1. hydrogenated amorphous silicon carbon nitride (SiCN:H) with 39 at.% H (model composition Si<sub>36</sub>N<sub>22</sub>C<sub>28</sub>H<sub>54</sub>), reaction Si-CH3 + H2 → Si-H + CH4 of one molecule with one Si-CH3 bond, for a single Si–C bond of 1.87 Å chosen as representative, the attacked Si having 1 H and 3 C nearest neighbours and the leaving C having 3 H and 1 Si, at 105°, 113° and 114° to the bond: r2SCAN+rVV10 (remark: this method missed its lab check on reaction energies; the glass is a bond-switching model) reaction free energy ΔG (T = 25 °C, p = 1 bar for each gas, byproduct desorbed into the gas) -0.18 eV, reaction free energy ΔG (T = 400 °C, p = 1 bar for each gas, byproduct desorbed into the gas) -0.24 eV, reaction free energy ΔG (T = 900 °C, p = 1 bar for each gas, byproduct desorbed into the gas) -0.26 eV